DFT results

Within GW (G0W0@r2SCAN), Ga4SnSb2Se (space group I-42m) is found to have a calculated minimum direct band gap of 0.61 eV, a Z factor at the valence band edge of 0.74, a Z(CBM) of 0.75, a calculated SOC-corrected band gap of 0.49 eV and a calculated SOC-corrected minimum direct gap of 0.49 eV.